Formula	Space group	Case	Method	Remark	Result
wurtzite GaN	-	(Ga_i + P_N) complex, net spin moment: 0 μB for charge +3, 1 μB for charge +2, metastable defect configuration for charge +3	DD-r2SCAN + one-dimensional multiphonon theory with HSE06 coupling	one charge is never the lowest (negative U); the repulsion is overstated; depends on where the coupling is taken; such values missed their lab check badly, and real capture can be far faster	σp (direct multiphonon, 300 K, q = +2) 8.1e-24 cm²
Si(111):Cl with one Cl per top Si	-	etch step (*Si)3SiCl + F(g) → Si-F-Si, with the radical bridging the two atoms whose bond has parted (F• breaking the Si-Si back bond), 1.15 nm^2 surface supercell	r2SCAN+rVV10	not checked against measurements; its electronic state is in doubt	E(product) − E(separated reactants) -2.43 eV
gas-phase protonolysis of the Cp ligand of Ir(cod)Cp by CH3OH, forming Ir(CH3O)(cod) and CpH	-	cod: 1,5-cyclooctadiene	PW6B95-D3(BJ)//ωB97X-D3(BJ)	the same calculation in ωB97M-V missed its lab check on activation energies; the saddle lies below the separated products	ΔH‡ (298 K, singlet path, vs. separated reactants) 112.7 kJ/mol
tetragonal SrTiO3(001) with TiO2 termination, initially bare, after uptake of 5.0 HBr/nm²	-	reaction HBr(g) → HBr(surface, split or whole), 1.21 nm^2 surface supercell	HSE06//r2SCAN+rVV10	not checked against measurements; a rebuilt layer, which a real surface needn't reach	avg. reaction energy, zero to current coverage -1.49 eV; ΔEr averaged over the coverage interval starting at 2.5 nm⁻² and ending at this coverage -1.30 eV
ZnInGaO4	R3m	Sr on In's site, ordered model, charge -1	hybrid DFT (HSE06)	its small supercell probably lowers the symmetry	Sr–O distance to the 6 nearest O neighbors 2.41 Å; harmonic strontium–oxygen stretch constant for the 6 closest oxygen atoms 3.5 eV/Å²
2H-WS2	P63/mmc	(Ta_W + N_S) complex, 2H polytype, lattice fixed to experiment, defect charge -1, point group Cs	DFT (r2SCAN)	-	average distance between the defect N atom and 2 neighboring W atoms 2.007 Å; net μ_spin 1 Bohr magnetons
a-InGaZnO (In:Ga:Zn = 2:3:1)	-	12 O atoms (those within 4 Å of the defect) at an O vacancy (charge 0; the missing O was bonded to 2 In, 1 Ga and 1 Zn; nearest metals In at 1.9 Å, Ga at 2.2 Å, Zn at 2.4 Å, In at 2.8 Å and Ga at 3.5 Å)	DFT (r2SCAN)	not checked against measurements; a learned potential made the glass	mean O 1s binding energy shift in the initial-state approximation, relative to the same atoms without the defect 0.16 eV
hydrogenated amorphous silicon, with 10% H (modelled as H12Si108)	-	reaction Si-Si + CH3OH → Si-OCH3 + H-Si of one molecule with one Si-Si bond, at one 2.45 Å bond picked for a low transition state, with the attacked Si bonded to 1 H and 3 Si, and the leaving Si to 4 Si at angles of 109°, 119° and 122° to the bond	PBE0-D3(BJ) on r2SCAN+rVV10 geometries	barely checked against measurements; a learned potential made the glass; some cells of the glass have a lower form; probably about 0.2 eV too low, to judge by coupled cluster on molecules	transition-state energy relative to the gas-phase molecule and pristine glass 0.46 eV